DFT results

formula & symmetry & method & average QTAIM atomic volume of Y [Å^3] & average QTAIM atomic volume of Ag [Å^3] & average QTAIM atomic volume of Zn [Å^3] \\
\hline
YAg4Zn & C2/m, no. 12 & r2SCAN meta-GGA & 16.1 & 21.1 & 13.8 \\